Computed values

r2SCAN meta-GGA run on Zr2Si3 in Pmmn finished: volumetric mass density = 5.17 g/cm^3, signed distance to the hull of all other phases (positive above) = 6 meV per atom, energy of cohesion = 5.86 eV atom⁻¹, electronic DOS g(EF) = 0.31 per eV per atom
r2SCAN+D4 run on trigonal F3Hg2I in P3m1 finished: volumetric mass density = 8.21 g/cm^3, electronic DOS g(EF) = 0.09 per eV per atom
DFT (PBEsol) run on hexagonal BMg3Zn5 in P-62m finished: volumetric mass density = 4.99 g/cm^3, electronic DOS g(EF) = 0.33 per eV per atom
r2SCAN+rVV10 run on orthorhombic BrCdNO3 in Pna2_1 finished: volumetric mass density = 4.20 g/cm^3, energy of cohesion = 3.40 eV atom⁻¹
r2SCAN+rVV10 run on CaGe2Br6 in P-31m finished: volumetric mass density = 4.08 g/cm^3, energy of cohesion = 3.24 eV atom⁻¹
r2SCAN meta-GGA run on Cs6MgC48 in P6/mmm finished: volumetric mass density = 3.01 g/cm^3, signed distance to the hull of all other phases (positive above) = 30 meV per atom, energy of cohesion = 6.80 eV atom⁻¹, electronic DOS g(EF) = 0.22 per eV per atom
r2SCAN+rVV10 run on K2Be2O3 in I213 finished: volumetric mass density = 2.29 g/cm^3, signed distance to the hull of all other phases (positive above) = 95 meV per atom, energy of cohesion = 4.85 eV atom⁻¹
r2SCAN+rVV10 run on cubic Li4O5S in F-43m finished: volumetric mass density = 1.99 g/cm^3, signed distance to the hull of all other phases (positive above) = 81 meV per atom, energy of cohesion = 4.35 eV atom⁻¹
r2SCAN+rVV10 run on PbI2 in P21/c finished: volumetric mass density = 6.42 g/cm^3, signed distance to the hull of all other phases (positive above) = 25 meV per atom, energy of cohesion = 2.71 eV atom⁻¹; vs expt.: PbI2 (P-3m1): cohesive energy 139.7 kcal/mol; PbI2 (hexagonal, layered, P-3m1): density 6.2 g/cm³
r2SCAN meta-GGA run on cubic H8TcZr3 in Pm-3m finished: volumetric mass density = 6.19 g/cm^3, signed distance to the hull of all other phases (positive above) = 43 meV per atom, energy of cohesion = 3.94 eV atom⁻¹, electronic DOS g(EF) = 0.36 per eV per atom
r2SCAN meta-GGA run on zinc-blende beryllia finished: volumetric mass density = 3.04 g/cm^3, signed distance to the hull of all other phases (positive above) = 7 meV per atom, energy of cohesion = 6.29 eV atom⁻¹; vs expt.: BeO (P63mc): density 3.02 g/cm³ (theoretical density), cohesive energy 1172 kJ/mol (heats of formation)
r2SCAN meta-GGA run on monoclinic AsO8PSb2 in Pm finished: volumetric mass density = 4.51 g/cm^3, signed distance to the hull of all other phases (positive above) = 17 meV per atom, energy of cohesion = 4.53 eV atom⁻¹
optB86b-vdW run on rock-salt strontia in Fm-3m finished: volumetric mass density = 5.03 g/cm^3, signed distance to the hull of all other phases (positive above) = -812 meV per atom; vs expt.: density 5.1 g/cm³ (cubic, 298 K)
r2SCAN meta-GGA run on UScC2 in R-3m finished: volumetric mass density = 8.81 g/cm^3, energy of cohesion = 6.66 eV atom⁻¹, electronic DOS g(EF) = 0.359 per eV per atom
DFT-LDA run on Pb2Ta3S6 in R3m finished: volumetric mass density = 8.71 g/cm^3, electronic DOS g(EF) = 0.46 per eV per atom
r2SCAN meta-GGA run on monoclinic SeTeTi in P2_1/m finished: volumetric mass density = 5.28 g/cm^3, signed distance to the hull of all other phases (positive above) = 9 meV per atom, energy of cohesion = 4.22 eV atom⁻¹, electronic DOS g(EF) = 0.25 per eV per atom; vs expt.: SeTeTi (CdI2 type, P-3m1): density 5.79 g/cm³ (X-ray diffraction)
r2SCAN+rVV10 run on cubic AlCoTiZn in F-43m finished: volumetric mass density = 6.35 g/cm^3, signed distance to the hull of all other phases (positive above) = 102 meV per atom, energy of cohesion = 4.21 eV atom⁻¹
r2SCAN meta-GGA run on monoclinic molybdenum dioxydifluoride in Cc finished: volumetric mass density = 3.61 g/cm^3, energy of cohesion = 5.01 eV atom⁻¹; vs expt.: MoO2F2 (phase not stated): density 3.494 g/cm³ (298 K)
r2SCAN meta-GGA run on La2Ni2I in C2/m finished: volumetric mass density = 6.55 g/cm^3, signed distance to the hull of all other phases (positive above) = -67 meV per atom, energy of cohesion = 4.47 eV atom⁻¹, electronic DOS g(EF) = 0.54 per eV per atom
r2SCAN meta-GGA run on tetragonal InPd2Tb2 in P4/mbm finished: volumetric mass density = 9.74 g/cm^3, signed distance to the hull of all other phases (positive above) = -17 meV per atom, electronic DOS g(EF) = 0.47 per eV per atom
r2SCAN meta-GGA run on hexagonal BFeTi in P-62m finished: volumetric mass density = 6.30 g/cm^3, signed distance to the hull of all other phases (positive above) = 74 meV per atom, energy of cohesion = 5.77 eV atom⁻¹, electronic DOS g(EF) = 0.29 per eV per atom
r2SCAN meta-GGA run on RbGaO2 in Pbca finished: volumetric mass density = 4.80 g/cm^3, signed distance to the hull of all other phases (positive above) = -84 meV per atom, energy of cohesion = 4.33 eV atom⁻¹
r2SCAN meta-GGA run on scheelite-type LuVO4 in I41/a finished: volumetric mass density = 7.09 g/cm^3, signed distance to the hull of all other phases (positive above) = 21 meV per atom, energy of cohesion = 6.62 eV atom⁻¹; vs expt.: LuVO4 (zircon-type, I41/amd): density 6.266 g/cm³ (single crystal, 296 K, X-ray density, single-crystal X-ray diffraction)
r2SCAN meta-GGA run on Sr2BiTaO6 in Cmc21 finished: volumetric mass density = 6.34 g/cm^3, signed distance to the hull of all other phases (positive above) = 61 meV per atom, energy of cohesion = 5.83 eV atom⁻¹
r2SCAN meta-GGA run on monoclinic MoNbO6Rb in Cm finished: volumetric mass density = 4.46 g/cm^3, energy of cohesion = 5.77 eV atom⁻¹
r2SCAN+rVV10 run on Ac2AsO4(N3) in P-1 finished: volumetric mass density = 5.71 g/cm^3, signed distance to the hull of all other phases (positive above) = 103 meV per atom, energy of cohesion = 5.71 eV atom⁻¹
r2SCAN meta-GGA run on orthorhombic Hf3O9Ra2Sr in Fmmm finished: volumetric mass density = 9.22 g/cm^3, signed distance to the hull of all other phases (positive above) = 13 meV per atom, energy of cohesion = 6.88 eV atom⁻¹
r2SCAN meta-GGA run on tetragonal CuFHoP in P4/nmm finished: volumetric mass density = 8.07 g/cm^3, signed distance to the hull of all other phases (positive above) = 11 meV per atom, electronic DOS g(EF) = 0.01 per eV per atom
r2SCAN meta-GGA run on TiIrGe in Pnma finished: volumetric mass density = 11.37 g/cm^3, signed distance to the hull of all other phases (positive above) = -74 meV per atom, energy of cohesion = 6.01 eV atom⁻¹, electronic DOS g(EF) = 0.77 per eV per atom
r2SCAN meta-GGA run on PtAlSi in F-43m finished: volumetric mass density = 8.52 g/cm^3, energy of cohesion = 5.44 eV atom⁻¹, electronic DOS g(EF) = 0.303 per eV per atom
DFT-LDA run on trigonal AlHSe in P3m1 finished: volumetric mass density = 3.00 g/cm^3
r2SCAN meta-GGA run on monoclinic ordered Ta0.5Nb0.5S3 in Pm finished: volumetric mass density = 5.06 g/cm^3, signed distance to the hull of all other phases (positive above) = 60 meV per atom, energy of cohesion = 4.90 eV atom⁻¹, electronic DOS g(EF) = 0.29 per eV per atom